First-principles data

BaZnSeTe (space group R3m); GLLB-SC; theoretical minimum direct energy gap: 2.053 eV
Sc3Y2N5 (space group R-3m); SCAN; theoretical minimum direct energy gap: 1.060 eV
ordered Hf0.25Ti0.75O2 (space group P2), +2.25% isotropic strain within the (001) plane; r2SCAN0; theoretical minimum direct energy gap: 5.261 eV
WMoS4, sheet; PBE; theoretical minimum direct energy gap: 1.713 eV